First-principles data

Compound & System & Functional & Remark & Total binding energy of the two co-adsorbed molecules before reaction (negative if bound) [eV] & Reaction energy ΔE = E(separated products) − E(separated reactants) [eV] & E(adsorbed products) − E(separated reactants) [eV] & Combined desorption energy of the two gas-phase products [eV] \\
\hline
hydroxylated (101) surface of α-cristobalite SiO$_2$ with 4.9 single silanol groups nm⁻² & etch step (*O)3Si(OH) + HF(g) + HF(g) → (*O)3SiF + HF(g) + H2O(g) (HF replacing OH, with a second HF as the proton's relay), 1.63 nm² cell & ωB97M-V//r²SCAN+rVV10 & not checked against measurements & -1.00 & -0.31 & -1.55 & 1.23 \\